Calculated properties

When a bilayer of α-In2Se3-type In2S3 (fourfold side down) on α-In2Se3-type In2S3 (fourfold side up) midway between AcBbA BcCaB and AcBbA CaAbC stacking (+2% in-plane biaxial strain, sites labeled bottom to top, uppercase for anions and lowercase for cations) is calculated with rev-vdW-DF2 (remark: not checked against measurements; a layer's own planes slip at some shifts, so it may keep its form only by symmetry), the stacking energy relative to AcBbA BcCaB is 23.34 meV per unit cell and the distance from the top atomic plane of the lower layer to the bottom atomic plane of the upper layer is 3.071 Å.